Relaxed structures from a DFT study of NH2NH adsorbed on Mo(110) precovered with 4.5 N(CH3)2 per nm²

They can include metastable forms and reference structures, such as a clean host or a free molecule. Learned potentials proposed many of the starting structures, and made any amorphous part.

A slab (C10H33Mo64N7), relaxed in rev-vdW-DF2 with the first 32 atoms held:
114
Lattice="10.9074 0 0 -3.6358 10.2836 0 0 0 25" pbc="T T F"
Mo 0 0 6
Mo 2.727 0 6
Mo 5.454 0 6
Mo 8.181 0 6
Mo -0.909 2.571 6
Mo 1.818 2.571 6
Mo 4.545 2.571 6
Mo 7.272 2.571 6
Mo -1.818 5.142 6
Mo 0.909 5.142 6
Mo 3.636 5.142 6
Mo 6.363 5.142 6
Mo -2.727 7.713 6
Mo 0 7.713 6
Mo 2.727 7.713 6
Mo 5.454 7.713 6
Mo 0.909 1.285 8.226
Mo 3.636 1.285 8.226
Mo 6.363 1.285 8.226
Mo 9.089 1.285 8.226
Mo 0 3.856 8.226
Mo 2.727 3.856 8.226
Mo 5.454 3.856 8.226
Mo 8.181 3.856 8.226
Mo -0.909 6.427 8.226
Mo 1.818 6.427 8.226
Mo 4.545 6.427 8.226
Mo 7.272 6.427 8.226
Mo -1.818 8.998 8.226
Mo 0.909 8.998 8.226
Mo 3.636 8.998 8.226
Mo 6.363 8.998 8.226
Mo 1.808 2.583 10.435
Mo -1.798 5.131 10.448
Mo 0.928 5.133 10.44
Mo -0.017 7.732 10.437
Mo -3.616 10.269 10.449
Mo -0.891 10.268 10.443
Mo 4.53 2.586 10.459
Mo 7.24 2.605 10.488
Mo 9.968 2.599 10.478
Mo 3.668 5.115 10.482
Mo 6.404 5.11 10.478
Mo 2.714 7.732 10.475
Mo 5.419 7.745 10.493
Mo 8.149 7.742 10.471
Mo 4.586 10.245 10.49
Mo 1.851 10.257 10.469
Mo 6.414 1.249 12.54
Mo 0.883 1.279 12.506
Mo 3.665 1.27 12.519
Mo 9.082 1.267 12.536
Mo -0.933 6.438 12.511
Mo 1.828 6.434 12.496
Mo 4.574 6.412 12.547
Mo 7.263 6.422 12.537
Mo 0.01 3.816 12.649
Mo 2.699 3.856 12.669
Mo -1.796 8.96 12.671
Mo 0.869 9.052 12.672
Mo 5.487 3.863 12.852
Mo 8.216 3.877 12.919
Mo 3.582 9.005 12.944
Mo 6.39 8.996 12.936
N 3.941 3.195 14.283
N -1.054 4.064 14.522
N -2.847 9.268 14.536
H 0.785 1.158 14.604
N 6.795 3.754 14.603
H -0.965 6.232 14.632
N 1.903 8.803 14.551
N 4.979 8.857 14.617
H 2.055 6.654 14.671
H 6.854 1.641 14.812
H 4.053 2.323 14.823
H 4.759 6.737 14.836
N 2.933 4.029 14.913
H 8.692 0.635 15.047
H 6.78 5.819 15.017
H 5.178 0.533 15.074
H 9.861 2.039 15.112
C 1.043 0.257 15.211
C -0.839 5.311 15.247
H 8.1 7.251 15.165
C 1.708 7.538 15.257
C 6.733 2.552 15.426
H 3.359 4.831 15.391
C 4.951 7.648 15.441
H 2.106 0.344 15.509
C -0.846 3.027 15.532
H 2.316 3.498 15.541
C 6.671 4.864 15.544
H 0.646 7.405 15.517
C 1.509 9.824 15.532
C -2.592 8.248 15.561
C 5.001 9.962 15.579
H 0.183 5.338 15.672
H 0.203 3.036 15.908
H -1.531 8.268 15.888
H 0.473 9.642 15.883
H 5.773 2.497 15.98
H 5.676 4.857 16.042
H 5.903 7.494 15.973
H 0.422 0.372 16.124
H -1.553 5.434 16.086
H 7.535 2.531 16.186
H 2.283 7.498 16.205
H 4.159 7.719 16.208
H 4.091 9.97 16.205
H 7.433 4.797 16.346
H 5.867 9.874 16.26
H 9.415 3.193 16.418
H 2.162 9.808 16.429
H 7.697 8.429 16.465

A slab (C10H33Mo64N7), relaxed in rev-vdW-DF2 with the first 32 atoms held:
114
Lattice="10.9074 0 0 -3.6358 10.2836 0 0 0 25" pbc="T T F"
Mo 0 0 6
Mo 2.727 0 6
Mo 5.454 0 6
Mo 8.181 0 6
Mo -0.909 2.571 6
Mo 1.818 2.571 6
Mo 4.545 2.571 6
Mo 7.272 2.571 6
Mo -1.818 5.142 6
Mo 0.909 5.142 6
Mo 3.636 5.142 6
Mo 6.363 5.142 6
Mo -2.727 7.713 6
Mo 0 7.713 6
Mo 2.727 7.713 6
Mo 5.454 7.713 6
Mo 0.909 1.285 8.226
Mo 3.636 1.285 8.226
Mo 6.363 1.285 8.226
Mo 9.089 1.285 8.226
Mo 0 3.856 8.226
Mo 2.727 3.856 8.226
Mo 5.454 3.856 8.226
Mo 8.181 3.856 8.226
Mo -0.909 6.427 8.226
Mo 1.818 6.427 8.226
Mo 4.545 6.427 8.226
Mo 7.272 6.427 8.226
Mo -1.818 8.998 8.226
Mo 0.909 8.998 8.226
Mo 3.636 8.998 8.226
Mo 6.363 8.998 8.226
Mo 2.707 0.021 10.438
Mo 1.827 2.543 10.414
Mo 0.012 7.714 10.425
Mo 5.439 0.018 10.465
Mo 8.146 0.031 10.495
Mo 10.869 0.023 10.471
Mo 4.567 2.547 10.473
Mo 7.314 2.531 10.483
Mo -0.887 2.554 10.454
Mo 0.91 5.149 10.454
Mo 3.621 5.147 10.467
Mo 6.333 5.171 10.488
Mo 9.061 5.17 10.472
Mo -2.714 7.698 10.454
Mo 2.761 7.695 10.474
Mo 5.49 7.678 10.479
Mo 5.547 3.797 12.533
Mo 8.179 3.841 12.535
Mo -0.003 3.859 12.507
Mo -1.846 9.012 12.506
Mo 0.92 9 12.519
Mo 6.337 8.986 12.542
Mo 2.812 3.897 12.598
Mo 1.684 6.523 12.627
Mo 3.66 8.965 12.556
Mo 0.936 1.261 12.667
Mo 3.587 1.363 12.666
Mo -0.914 6.398 12.658
Mo 6.322 1.283 12.942
Mo 9.122 1.274 12.932
Mo 4.578 6.39 12.855
Mo 7.292 6.447 12.947
N 3.216 5.256 14.253
N 4.654 1.061 14.532
N -0.108 1.55 14.536
N -1.961 6.637 14.539
N 7.71 1.184 14.617
H -0.131 3.716 14.602
N 5.88 6.386 14.636
H -1.914 8.805 14.627
H 1.085 9.171 14.655
N 2.12 6.081 14.768
H 6.024 4.296 14.927
H 3.759 9.367 14.888
H 7.85 3.252 14.995
H 5.765 8.464 14.959
H 4.51 3.078 15.123
H 3.706 4.837 15.052
C 0.157 2.822 15.207
H 9.02 4.621 15.164
C -1.758 7.894 15.249
H 7.192 9.818 15.165
C 0.775 10.081 15.23
H 1.434 5.516 15.285
H 2.477 6.848 15.354
C 4.328 2.084 15.535
H 1.227 2.916 15.478
C 5.938 5.223 15.515
C 5.718 7.529 15.53
H -0.29 9.992 15.496
C 4.004 10.279 15.469
C 0.14 0.53 15.562
C 7.761 2.31 15.552
C -1.676 5.618 15.551
H -0.731 7.941 15.658
H 3.261 2.019 15.83
H 1.198 0.546 15.896
H -0.609 5.655 15.861
H 4.732 7.498 16.046
H 4.953 10.099 16
H -0.442 2.934 16.135
H -2.463 8.01 16.096
H 6.857 0.121 16.238
H 8.62 2.211 16.239
H 6.849 2.366 16.173
H 5.047 5.164 16.181
H 6.805 5.269 16.193
H 1.357 10.012 16.172
H 6.495 7.538 16.321
H 10.424 0.713 16.462
H 4.929 1.952 16.459
H 8.642 5.791 16.475

A slab (C10H33Mo64N7), relaxed in rev-vdW-DF2 with the first 32 atoms held:
114
Lattice="10.9074 0 0 -3.6358 10.2836 0 0 0 25" pbc="T T F"
Mo 0 0 6
Mo 2.727 0 6
Mo 5.454 0 6
Mo 8.181 0 6
Mo -0.909 2.571 6
Mo 1.818 2.571 6
Mo 4.545 2.571 6
Mo 7.272 2.571 6
Mo -1.818 5.142 6
Mo 0.909 5.142 6
Mo 3.636 5.142 6
Mo 6.363 5.142 6
Mo -2.727 7.713 6
Mo 0 7.713 6
Mo 2.727 7.713 6
Mo 5.454 7.713 6
Mo 0.909 1.285 8.226
Mo 3.636 1.285 8.226
Mo 6.363 1.285 8.226
Mo 9.089 1.285 8.226
Mo 0 3.856 8.226
Mo 2.727 3.856 8.226
Mo 5.454 3.856 8.226
Mo 8.181 3.856 8.226
Mo -0.909 6.427 8.226
Mo 1.818 6.427 8.226
Mo 4.545 6.427 8.226
Mo 7.272 6.427 8.226
Mo -1.818 8.998 8.226
Mo 0.909 8.998 8.226
Mo 3.636 8.998 8.226
Mo 6.363 8.998 8.226
Mo 0.897 5.136 10.434
Mo 6.395 5.128 10.443
Mo 2.699 7.73 10.445
Mo 8.169 7.722 10.449
Mo -0.903 10.264 10.433
Mo 4.576 10.269 10.443
Mo -0.909 2.582 10.452
Mo 1.794 2.584 10.485
Mo 4.526 2.576 10.452
Mo 7.255 2.6 10.481
Mo -1.776 5.117 10.482
Mo 3.668 5.127 10.465
Mo -0.038 7.746 10.479
Mo 5.424 7.746 10.484
Mo -3.594 10.253 10.479
Mo 1.838 10.266 10.482
Mo 0.912 1.276 12.535
Mo 6.386 1.261 12.531
Mo 9.077 1.274 12.527
Mo 1.832 6.448 12.524
Mo 4.557 6.429 12.519
Mo 7.257 6.41 12.52
Mo 3.704 1.283 12.615
Mo 2.71 3.963 12.591
Mo -0.917 6.42 12.552
Mo 8.191 3.784 12.705
Mo 6.35 8.932 12.69
Mo 0.888 9.065 12.675
Mo 5.486 3.86 12.797
Mo 0.024 3.863 12.899
Mo -1.836 8.991 12.861
Mo 3.619 9.016 12.879
N 3.913 3.549 14.308
N 6.933 3.941 14.515
H 2.422 6.613 14.528
N 2.05 8.728 14.491
N 5.127 9.066 14.501
H 8.817 0.908 14.707
N 3.642 2.178 14.711
H 7.097 6.08 14.718
N 0.163 3.799 14.937
H 4.944 6.993 14.938
N -1.885 8.978 14.897
H 6.805 1.885 14.967
H 1.214 0.723 15.148
H 3.889 4.163 15.134
H -1.522 6.907 15.141
C 1.923 7.422 15.132
H 5.633 0.436 15.151
H 2.727 2.139 15.177
H 9.292 2.725 15.165
H 1.944 4.87 15.255
C 6.977 5.157 15.322
H 0.876 7.156 15.344
C 5.252 10.272 15.319
H 4.356 1.826 15.364
C 5.18 7.946 15.445
C 6.777 2.856 15.483
C 1.823 9.716 15.551
C -1.702 7.814 15.744
C -2.066 10.143 15.739
C -0.821 3.15 15.782
C 1.156 4.373 15.824
H 9.85 0.012 15.855
H 6.043 5.287 15.91
H 6.184 7.851 15.901
H 0.788 9.659 15.939
H 5.821 2.962 16.039
H 7.826 5.129 16.033
H 8.076 0.064 16.07
H 2.487 7.371 16.087
H 2.506 0.143 16.27
H 7.574 2.858 16.25
H 4.454 8.095 16.269
H -0.364 2.346 16.401
H -2.591 7.631 16.385
H -0.84 7.95 16.432
H 2.506 9.545 16.407
H 1.615 3.585 16.466
H -1.269 3.881 16.489
H 0.694 5.102 16.525
H -2.82 9.947 16.531

A slab (C10H30Mo64N5), relaxed in rev-vdW-DF2 with the first 32 atoms held:
109
Lattice="10.9074 0 0 -3.6358 10.2836 0 0 0 25" pbc="T T F"
Mo 0 0 6
Mo 2.727 0 6
Mo 5.454 0 6
Mo 8.181 0 6
Mo -0.909 2.571 6
Mo 1.818 2.571 6
Mo 4.545 2.571 6
Mo 7.272 2.571 6
Mo -1.818 5.142 6
Mo 0.909 5.142 6
Mo 3.636 5.142 6
Mo 6.363 5.142 6
Mo -2.727 7.713 6
Mo 0 7.713 6
Mo 2.727 7.713 6
Mo 5.454 7.713 6
Mo 0.909 1.285 8.226
Mo 3.636 1.285 8.226
Mo 6.363 1.285 8.226
Mo 9.089 1.285 8.226
Mo 0 3.856 8.226
Mo 2.727 3.856 8.226
Mo 5.454 3.856 8.226
Mo 8.181 3.856 8.226
Mo -0.909 6.427 8.226
Mo 1.818 6.427 8.226
Mo 4.545 6.427 8.226
Mo 7.272 6.427 8.226
Mo -1.818 8.998 8.226
Mo 0.909 8.998 8.226
Mo 3.636 8.998 8.226
Mo 6.363 8.998 8.226
Mo 4.528 2.569 10.437
Mo 9.989 2.577 10.438
Mo 8.169 7.721 10.44
Mo 4.568 10.265 10.449
Mo 1.784 2.592 10.483
Mo 7.259 2.589 10.471
Mo -1.783 5.119 10.474
Mo 0.899 5.13 10.462
Mo 3.648 5.128 10.459
Mo 6.376 5.127 10.456
Mo -0.034 7.741 10.479
Mo 2.695 7.725 10.466
Mo 5.422 7.747 10.485
Mo -3.595 10.255 10.481
Mo -0.905 10.27 10.45
Mo 1.85 10.257 10.489
Mo 6.362 1.278 12.534
Mo 9.091 1.289 12.518
Mo 1.825 6.428 12.52
Mo 4.552 6.403 12.54
Mo 7.277 6.45 12.527
Mo 0.94 1.308 12.553
Mo 3.669 1.304 12.552
Mo 2.813 3.841 12.588
Mo -0.934 6.445 12.559
Mo 8.207 3.794 12.707
Mo 5.482 3.925 12.704
Mo 6.355 8.936 12.677
Mo 0.897 9.037 12.689
Mo -0.027 3.879 12.853
Mo -1.811 9.012 12.868
Mo 3.612 9.028 12.882
N 6.828 3.897 14.459
N 2.044 8.709 14.502
N 5.156 9.146 14.488
H 2.43 6.579 14.552
H 8.94 1.016 14.675
H 6.754 1.798 14.801
N 0.377 3.738 14.832
H 2.446 4.29 14.815
H 7.01 6.015 14.758
N -1.788 9.141 14.89
H 1.756 0.969 15.002
H 4.926 7.087 14.977
H 5.264 0.412 15.128
H -1.712 7.056 15.234
C 1.961 7.399 15.161
C 8.977 0.082 15.28
H 9.317 3.196 15.328
C 6.872 5.075 15.33
C 6.657 2.748 15.357
H 0.923 7.133 15.424
C 1.639 3.956 15.507
C 5.199 8.043 15.457
C 1.788 9.7 15.561
C 1.823 0.086 15.664
H 9.953 0.07 15.795
H 5.665 2.771 15.847
C -0.634 3.405 15.824
C -1.76 8.003 15.795
H 5.932 5.188 15.907
H 6.208 7.929 15.894
H 8.184 0.2 16.044
H 1.999 3.036 16.009
H 7.715 5.003 16.047
H 2.566 7.37 16.09
H 0.88 9.428 16.128
H 7.432 2.73 16.151
H 2.735 0.203 16.284
H 1.55 4.746 16.283
H 4.494 8.23 16.29
H 2.625 9.738 16.285
H 0.96 0.102 16.36
H -0.337 2.519 16.425
H -2.661 7.98 16.445
H -0.78 4.248 16.53
H -0.883 8.055 16.473
